First-principles data

Within HSE12, Al8NiSc2 (P4/mmm) is found to have a DOS near E_F (about ±0.4 eV) of 0.248 states/eV per atom.

Ti3S4Se2 (P3m1) was studied in optB88-vdW, where its DOS near E_F (about ±0.4 eV) equals 0.273 states/eV per atom.

Within LDA, Si4CSn3 (Cm) (remark: doubtful) is found to have a DOS near E_F (about ±0.4 eV) of 0.308 states/eV per atom.

Ga at the Ag position (Ga_Ag) in CuAl2-type In2Ag (1/8 substitution) was studied in r²SCAN, where its DOS near E_F (about ±0.4 eV) equals 0.350 states/eV per atom.

Within r2SCAN+rVV10+SOC, RhV8 (I4/mmm) is found to have a DOS near E_F (about ±0.4 eV) of 1.113 states/eV per atom.

Within optB88-vdW, ZnRh2Mg (P4/mmm) is found to have a DOS near E_F (about ±0.4 eV) of 0.820 states/eV per atom.

Within GGA-PBEsol, a neutral S vacancy in Sc4InS2 (Cmcm) (28-atom cell) (remark: doubtful: it relaxed to a cell whose proportions differ from the given one's by over 8%) is found to have a DOS near E_F (about ±0.4 eV) of 0.690 states/eV per atom.

Within N12, manganese (P63/mmc) is found to have a DOS near E_F (about ±0.4 eV) of 1.420 states/eV per atom.

RuIr2TaSi2 (I4mm) was studied in GGA-PBEsol (remark: doubtful: the average over energy may be far from the value at the Fermi level itself, and can even change the other way), where its DOS near E_F (about ±0.4 eV) equals 0.297 states/eV per atom.

Within HSE, Ca substituting for Co in delafossite PdCoO2 (R-3m) (1 in 7) (remark: doubtful) is found to have a DOS near E_F (about ±0.4 eV) of 0.077 states/eV per atom.

A neutral Mo vacancy (V_Mo) (site 3 of 5) in AlMo14W (P4/mmm) (simulation box of 32 atoms) was studied in r²SCAN, where its DOS near E_F (about ±0.4 eV) equals 0.679 states/eV per atom.

Rh at the Pt position (Rh_Pt) (4-fold site) in Pt3CoLa2Ge4 (C222) (1/9 substitution) was studied in HISS, where its DOS near E_F (about ±0.4 eV) equals 0.365 states/eV per atom, its spin polarization ratio near the Fermi energy equals -2.75 %, its net spin magnetic moment per cell equals 5.832 μ_B and its largest local spin magnetic moment μ_spin equals 1.917 μ_B.

CoBaO2 (P3121) was studied in GAM, where its DOS near E_F (about ±0.4 eV) equals 0.668 states/eV per atom, its spin polarization ratio near the Fermi energy equals -99.98 % and its largest local spin magnetic moment μ_spin equals 2.444 μ_B.

Within r2SCAN+SOC, Ba at the Sr position (Ba_Sr) (site 2 of 2) in Al3ZnSr2 (Cm) (1/8 substitution) is found to have a DOS near E_F (about ±0.4 eV) of 0.426 states/eV per atom.

MoTiCN (P3) was studied in HSE03, where its DOS near E_F (about ±0.4 eV) equals 0.310 states/eV per atom.

ZrScSr2O6 (C2/m) was studied in BEEF-vdW, where its DOS near E_F (about ±0.4 eV) equals 0.893 states/eV per atom.

ZrHfSe2Te2 (P3m1) was studied in rev-vdW-DF2 (remark: doubtful), where its DOS near E_F (about ±0.4 eV) equals 0.275 states/eV per atom.

A neutral Cu vacancy (V_Cu) (site 3 of 4) in SnIn3Cu8 (P3m1) (simulation box of 36 atoms) was studied in r²SCAN, where its DOS near E_F (about ±0.4 eV) equals 0.263 states/eV per atom.

Within r²SCAN, Nb substituting for Hf in Hf2AlGe4 (P-4m2) (1 in 8) is found to have a DOS near E_F (about ±0.4 eV) of 0.246 states/eV per atom.

A neutral Pd antisite on the Pt site (Pd_Pt) (site 1 of 2) in AuPdPt2Ba6 (R3) (simulation box of 30 atoms) was studied in HSE, where its DOS near E_F (about ±0.4 eV) equals 0.522 states/eV per atom.

A neutral P antisite on the Sn site (P_Sn) in SnBa4P (P4/mmm) (simulation box of 24 atoms) was studied in r²SCAN, where its DOS near E_F (about ±0.4 eV) equals 0.537 states/eV per atom.

magnesium silicide (Pnma) was studied in HSE, where its DOS near E_F (about ±0.4 eV) equals 0.131 states/eV per atom.

Sn4Cu2ZrHf (P4mm) was studied in HSE, where its DOS near E_F (about ±0.4 eV) equals 0.344 states/eV per atom.

Within OFR2, Pd2Co3 (P3m1) is found to have a DOS near E_F (about ±0.4 eV) of 0.950 states/eV per atom, a spin polarization ratio near the Fermi energy of -63.61 % and a largest local spin magnetic moment μ_spin of 1.998 μ_B.

Sn2AuPd8 (P-1) was studied in GGA-PBEsol, where its DOS near E_F (about ±0.4 eV) equals 0.510 states/eV per atom.

Zn at the Si position (Zn_Si) in Cu2HfSi2 (I4/mmm) (1/10 substitution) was studied in r2SCAN+SOC, where its DOS near E_F (about ±0.4 eV) equals 0.199 states/eV per atom.

Sr2Pd3AsP2 (Immm) was studied in BEEF-vdW, where its DOS near E_F (about ±0.4 eV) equals 0.389 states/eV per atom.

Within optPBE-vdW, a neutral Al antisite on the Hf site (Al_Hf) in Zr2HfAl4C6 (R-3m) (simulation box of 52 atoms) is found to have a DOS near E_F (about ±0.4 eV) of 0.195 states/eV per atom.

Ge at the In position (Ge_In) (site 1 of 2) in In4AgZr5 (P4/mmm) (1/16 substitution) was studied in GGA-PBEsol, where its DOS near E_F (about ±0.4 eV) equals 0.679 states/eV per atom.

ZnNiPdSr (R3m) was studied in r2SCAN+rVV10, where its DOS near E_F (about ±0.4 eV) equals 0.477 states/eV per atom.

A neutral Ti vacancy in TiTaCo2Al4 (Pmm2) (32-atom cell) was studied in HSEsol+SOC, where its DOS near E_F (about ±0.4 eV) equals 0.386 states/eV per atom.

Sb at the Ge position (Sb_Ge) (site 2 of 4) in Nb3Sc2Ge3 (Amm2) (1/12 substitution) was studied in GGA-PBEsol, where its DOS near E_F (about ±0.4 eV) equals 0.546 states/eV per atom.